rev-vdW-DF2 run on cubic hafnium(IV) nitride in I-43d (remark: not checked against measurements) finished: heat of formation at 298 K from solid hafnium and N2 gas at 1 bar, with harmonic phonons = -1.718 eV per atom
RPBE + harmonic transition-state theory on rescaled rev-vdW-DF2 geometries and vibrations run on H diffusion toward the bulk at the Pd(111) surface, 1.7 H atoms/nm², from its most stable site on the surface to that up to 2.15 Å deep, no tunneling finished: log₁₀ k (T = 200 °C, k in s⁻¹) = 9.4, log₁₀ k (T = 300 °C, k in s⁻¹) = 10.0, log₁₀ k (T = 400 °C, k in s⁻¹) = 10.5